Computed values

1. fcc Cu: HSE06 hybrid DFT (remark: not checked against measurements) Fermi surface area summed over both spins 46.4 Å⁻², mean Fermi velocity 14.7 ×10⁵ m/s, density of states at the Fermi level 0.224 states/(eV atom)
2. bare ruthenium(0001), reaction [C5H6O2]H* + Hf(NEtMe)4 → [C5H6O2]Hf(NEtMe)3* + HNEtMe (Hf(NEtMe)4 = tetrakis(ethylmethylamido)hafnium) at a full inhibitor layer of acetylacetone (enol) (bound by Hacac → C5H7O2* + ½ H2; 2.5 per nm²), 1.57 nm² slab cell, gas phase at 10 Pa: transition-state theory on rev-vdW-DF2//r²SCAN+rVV10 (remark: not checked against measurements; the top may be a constrained point on the way into the layer; with estimated vibrations) log10 of the net rate per site in s⁻¹, ignoring competing reactions (150 °C) -1.9, log10 of the net rate per site in s⁻¹, ignoring competing reactions (250 °C) -2.9, log10 of the net rate per site in s⁻¹, ignoring competing reactions (350 °C) -3.5
3. non-crystalline In–Ga–Zn oxide with [In]:[Ga]:[Zn] = 5:1:6, O atom (bonded to 2 In and 1 Ga; to 3 In and 1 Ga without the defect; 3.36 Å from the defect) at an O vacancy (charge +2; the missing O was bonded to 2 In and 2 Zn; nearest metals In at 2.2 Å, Zn at 2.2 Å, Zn at 2.2 Å, In at 2.3 Å and Zn at 3.6 Å): LAK on r²SCAN geometries (remark: such values missed their lab check; a learned potential made the glass; includes a lasting rearrangement of the glass) quadrupole coupling C_Q of ¹⁷O 2.65 MHz
4. La_i in amorphous Ga2O3, +3 charge state, average over supercells: r2SCAN meta-GGA (remark: a learned potential made the glass) Bader charge of La (at the start of migration) 2.23 e, net spin moment (at the start of migration) 0 μB, distance from La to its nearest atom (at the start of migration) 2.30 Å, strain energy of the glass (at the start of migration) 3.83 eV
5. vanadium trialuminide (I4/mmm, tetragonal), Cl on the Al site, Al 2b site, D0_22 structure: RPBE + defect scattering theory (remark: not checked against measurements; only the initial slope, as a whole at.% may add far less; it's magnetic in only some functionals) residual resistivity in the dilute limit (averaged over directions) 432 μΩ cm per at.%
6. Σ19 (331)[1-10] symmetric tilt grain boundary in fluorite CoSi2: r2SCAN meta-GGA (remark: not checked against measurements; may include another fault beside the boundary; a lower structure may exist) work of separation 2.86 J/m²
7. non-crystalline In–Ga–Zn oxide with [In]:[Ga]:[Zn] = 1:3:2, O atom (neighbours Ga at 1.84 Å (which has 3 O), Zn at 2.15 Å (4 O), In at 2.40 Å (6 O), In at 2.44 Å (6 O); 2.35 Å from the defect) at an O vacancy (charge +1; the missing O was bonded to 1 In and 3 Ga; nearest metals Ga at 1.6 Å, Ga at 1.8 Å, Ga at 2.3 Å, In at 2.4 Å and Ga at 3.2 Å): r2SCAN meta-GGA (remark: not checked against measurements; a learned potential made the glass; this form is never the stable one in HSE06) isotropic ¹⁷O hyperfine coupling -46.0 MHz, principal ¹⁷O hyperfine value (smallest in size) -29.9 MHz, principal ¹⁷O hyperfine value (middle in size) -30.3 MHz, principal ¹⁷O hyperfine value (largest in size) -77.8 MHz
8. surface decomposition of CH2CHCHCH2* to CH2CHCHCH* + H* on the Al termination of θ-CuAl2(001): r²SCAN+rVV10//rev-vdW-DF2 (remark: the same calculation in rev-vdW-DF2 missed its lab check) activation barrier from the adsorbed reactant 1.73 eV, energy of the transition state relative to the gas-phase reactant -0.22 eV
9. adsorbed N atom on the bare (110) surface of tungsten, adsorbate density 0.88 nm^-2: RPBE (remark: the same calculation in r2SCAN+rVV10 missed its lab check) adsorption energy (negative if bound) -6.62 eV, adsorption energy (against half a free N2 molecule) -1.56 eV
10. substitutional Cl on W sites at the WSi2(110)/TiN(111) interface (tetragonal WSi2, Ti-terminated TiN), areal solute density 1/0.71 nm⁻², commensurate 4:9 surface cells, θ = 0.2°, ε(TiN) = 1.2%, 0.4%: r2SCAN meta-GGA (remark: not checked against measurements; an idealized interface, with no sites tried inside the TiN; the conductor would break within itself first) free-surface segregation energy from a substitutional site in bulk WSi2 (negative if bound) (solute on the WSi2 fracture surface) -6.96 eV
11. bare TiN(100), reaction C4H9S* + H2 → BuSH + H* at a full inhibitor layer of butanethiol (bound by BuSH → C4H9S* + ½ H2; 5.6 per nm²), 1.78 nm² cell, gas at 10 Pa: transition-state theory on optB88-vdW//r²SCAN+rVV10 (remark: r2SCAN+rVV10 missed its lab check on layers' densities and losses; a higher saddle may lie on the way; an unconfirmed saddle; the loss may only thin the layer; with estimated vibrations) log10 of the net rate per site in s⁻¹, ignoring competing reactions (150 °C) -9.8, log10 of the net rate per site in s⁻¹, ignoring competing reactions (250 °C) -6.2, log10 of the net rate per site in s⁻¹, ignoring competing reactions (350 °C) -3.8, log10 of the net rate per site in s⁻¹, ignoring competing reactions (450 °C) -2.2
12. gas-phase dissociative electron attachment e⁻ + ZnEtBr → ZnBr⁻ + C2H5: B2GP-PLYP-D3(BJ)//ωB97X-D3(BJ) (remark: not checked against measurements) thermochemical threshold energy at 0 K 0.65 eV
13. the gas-phase reaction AsH2(NEtMe) → AsH3 + MeN=CHMe: ωB97M(2)//PBE0-D3(BJ) (remark: not checked against measurements) reaction enthalpy at 298 K 42.8 kJ/mol
14. bare Co(0001), ordered monolayer of the carboxylic acid C12H24O2 (R-COOH → RCOO* + ½ H2, R = undecyl): rev-vdW-DF2 (remark: this kind of calculation missed its lab check) packing density with the lowest energy per molecule (out of 3.81, 4.76 and 5.44) 4.76 molecules/nm²
15. bare Mo(110), reaction benzotriazole → C6H5N3* (with its ring open), 1.12 nm² cell, gas at 10 Pa: transition-state theory on r²SCAN+rVV10 (remark: this method missed its lab check on sticking probabilities) log10 of the net rate per site in s⁻¹, ignoring competing reactions (150 °C) 4.4, log10 of the net rate per site in s⁻¹, ignoring competing reactions (250 °C) 4.3, log10 of the net rate per site in s⁻¹, ignoring competing reactions (350 °C) 4.3, log10 of the net rate per site in s⁻¹, ignoring competing reactions (450 °C) 4.3
16. the second intermediate in the aqueous cleavage of the Si-F bond of SiH2(SiH3)-F (a cluster model of silicon after a halogen's etch) by water, 3 further explicit waters, in pure water, associative path; at this point: adduct: B3LYP-D4/C-PCM Si-F distance (bond to the leaving group) 1.774 Å, Si-O distance (new bond) 1.889 Å, angle between the new bond and the bond to the leaving group 176 degrees
17. gas-phase dissociative electron attachment e⁻ + AlMe(hfac) → AlMe + hfac⁻, hfac: hexafluoroacetylacetonato: ωB97M-V//ωB97X-D3(BJ) (remark: not checked against measurements) thermochemical threshold energy at 0 K 1.22 eV
18. dissociation of adsorbed TiBr4 into adsorbed TiBr3 and Br on Si/Ti-terminated C54 TiSi2(131) (a < b < c setting): harmonic transition-state theory on RPBE//rev-vdW-DF2 (remark: it probably has a faster way to split) log10 of the forward rate constant in s⁻¹ (200 °C) 11.6, log10 of the forward rate constant in s⁻¹ (300 °C) 11.8, log10 of the forward rate constant in s⁻¹ (400 °C) 11.9, log10 of the backward rate constant in s⁻¹ (300 °C, per site at unit coverages) 0.0, log10 of the reaction probability per collision from the gas (300 °C) 0.0
19. H_O (one H on an O site) in amorphous In-Ga-Zn oxide with In:Ga:Zn = 10:1:1, mean of the values at the individual sites: DD-PBE0 + transition-state theory with r²SCAN prefactors (remark: a learned potential made the glass; not checked against measurements; in r2SCAN it would probably ionise first at some sites) log10 of the lowest-barrier hop's rate per second (charge +1, from H on metal to a hydroxyl, at 100 °C) -1.0, log10 of the lowest-barrier hop's rate per second (charge +1, from H on metal to a hydroxyl, at 250 °C) 3.1, log10 of the lowest-barrier hop's rate per second (charge +1, from H on metal to a hydroxyl, at 400 °C) 5.4
20. otherwise H-terminated Si(110), band of the bend of SiH bonded to Ge and two Si (mixed with the bend of SiH bonded to three Si; 2 modes per cell) at the reacting site after the step Cl* + H* → HCl(g) (at two bonded surface atoms (Si-Cl and Ge-H)), cell area 1.3 nm²: r²SCAN+rVV10 (remark: not checked against measurements; this method's intensities are noisy on Si and Ge, and weak ones by twofold or more; the product may have lower forms) infrared intensity (per cell, field normal to the surface) 1.9 km/mol
21. rutile TiO2 (P42/mnm), Ga on Ti's site, charge -1, atom: Ti with 6 O at 1.90 to 2.05 Å, 3.5 Å from the defect: r2SCAN meta-GGA Bader charge of Ti (ground state) 2.34 e, change in the Bader charge of Ti (from the perfect crystal) -0.01 e
22. gas-phase ion-pair formation e⁻ + SbCl2(NMe2) → SbCl2⁻ + NMe2⁺ + e⁻: r²SCAN-D4//ωB97X-D3(BJ) (remark: not checked against measurements; a ground state's spin is unsure; the ion is taken intact, though it has a lower isomer) thermochemical threshold energy at 0 K 9.05 eV
23. aqueous cleavage of the Sn-O bond of Sn(OH)3-OGa(OH)2(H2O) (a cluster model of an oxide of In, Ga, Zn or Sn, such as IGZO or ITO) by HCl, explicit solvation by 3 extra waters, 1 molar etchant in preassociated form, bond from metal to entering group formed first: PBE0-D3(BJ)/SMD//B3LYP-D4 (remark: this method missed its lab check; includes the metal's uptake of water; the metal may hold too few waters; forms with a further bridge, which can be much lower, were left out) Gibbs energy of the product complex relative to the separated reactants (25 °C) -73.5 kJ/mol
24. bare Mo(110) versus amorphous Si2N2O with 1.7 NH2, 3.4 OH and 3.4 NH per nm², initial uptake of MoO2Cl2 after the inhibitor (dimethylamino)trimethylsilane (100 Pa; a layer with a one-molecule gap in each cell wherever it stays), precursor at 10 Pa: transition-state theory on r²SCAN+rVV10 (no better than guessing on published processes) (remark: this method missed its lab check on sticking probabilities; first steps on ideal surfaces, not a film's selectivity; one patch of a glass that a learned potential made; the slab has a lower form; this approach missed its lab check on selectivity; uptake on Mo(110) may be too high) log10 of the uptake rate on Mo(110) over that on Si2N2O (250 °C) 0.2, log10 of the uptake rate on Mo(110) over that on Si2N2O (400 °C) 1.1, log10 of the uptake rate on Mo(110) over that on Si2N2O (550 °C) 1.9